r²SCAN predicts that NbIr2Co in Amm2 has a density of states within about 0.2 eV of the Fermi energy of 0.588 states/eV per atom and an energy difference ΔE with respect to the Cmcm phase of 19.56 meV/atom.

TM predicts that the Ag-Sn-Bi compound Ag4SnBi in F-43m has a density of states within about 0.2 eV of the Fermi energy of 0.370 states/eV per atom.

optB88-vdW predicts that HfTa2NiSi4 (hafnium tantalum nickel silicide) in Pmm2 (at 3 GPa) has a density of states within about 0.2 eV of the Fermi energy of 0.350 states/eV per atom.

GGA-PBEsol gives ZrWTi3C5 (zirconium tungsten titanium carbide) in R3m a density of states within about 0.2 eV of the Fermi energy of 0.265 states/eV per atom.

LAK gives the Ni-Ag-Cu-Al compound NiAgCuAl in Pmmm (+2% equibiaxial strain in (001)) a density of states within about 0.2 eV of the Fermi energy of 0.417 states/eV per atom and an avg. Fermi velocity v_F of 6.033 10⁵ m/s.

r²SCAN gives ordered W0.125Mo0.875 in Fm-3m a density of states within about 0.2 eV of the Fermi energy of 1.226 states/eV per atom.

r²SCAN predicts that a nanosheet of NbMoTe4 (niobium molybdenum telluride) has a density of states within about 0.2 eV of the Fermi energy of 0.642 states/eV per atom.

HISS predicts that the Mn-Fe-Co-Ni compound Mn2Fe3Co2Ni3 in P4/mmm has a density of states within about 0.2 eV of the Fermi energy of 0.349 states/eV per atom, a spin polarization around the Fermi energy of -44.23 % and a maximum spin magnetic moment on a single atom of 3.681 μ_B.

HSE predicts that the Cd-In compound Cd3In in Pm-3m (+1.6% equibiaxial strain in (001)) has a density of states within about 0.2 eV of the Fermi energy of 0.299 states/eV per atom and an avg. Fermi velocity v_F of 16.11 10⁵ m/s.

r²SCAN+D3(BJ) gives IrGa in P21/c a density of states within about 0.2 eV of the Fermi energy of 0.515 states/eV per atom.

revTPSS gives the V-Pd compound V2Pd3 in I4/mmm (ε_[110] = +3%, uniaxial) a density of states within about 0.2 eV of the Fermi energy of 1.020 states/eV per atom.

LDA (VWN)+SOC gives the Zr-Mo compound ZrMo3 in Fm-3m a density of states within about 0.2 eV of the Fermi energy of 0.798 states/eV per atom and an avg. Fermi velocity v_F of 6.100 10⁵ m/s.

TPSS gives the Fe-Rh-Pt compound Fe2Rh5Pt in I4/mmm a density of states within about 0.2 eV of the Fermi energy of 0.860 states/eV per atom, a spin polarization around the Fermi energy of 13.10 % and a maximum spin magnetic moment on a single atom of 3.106 μ_B.

GGA-PBEsol predicts that the Co-Ir compound CoIr3 in I4/mmm has a density of states within about 0.2 eV of the Fermi energy of 1.203 states/eV per atom, an avg. Fermi velocity v_F of 4.207 10⁵ m/s, a spin polarization around the Fermi energy of 2.15 %, a maximum spin magnetic moment on a single atom of 1.012 μ_B and a local orbital moment on the most magnetic species of 0.005 μ_B.

TASK predicts that the Li-Pr-Bi compound Li3PrBi2 in P-3m1 has a density of states within about 0.2 eV of the Fermi energy of 0.666 states/eV per atom, a spin polarization around the Fermi energy of 95.19 % and a maximum spin magnetic moment on a single atom of 1.994 μ_B.

TM predicts that CoSiPt4 in Cmmm has a density of states within about 0.2 eV of the Fermi energy of 0.431 states/eV per atom, a spin polarization around the Fermi energy of -5.82 % and a maximum spin magnetic moment on a single atom of 1.755 μ_B.